First-principles data

The (100) surface plane of Co3Pd [Imm2, no. 44] (film thickness 7.7 Å) was studied in MEAM (force field), where its surface energy σ equals 2.17 J/m².

Within DFT (PBEsol), the (11-20) surface plane of BaCd2CTe [P3m1, no. 156] (film thickness 4.4 Å) (remark: doubtful: it includes the strain energy of another functional's geometry) is found to have a surface energy σ of 0.45 J/m².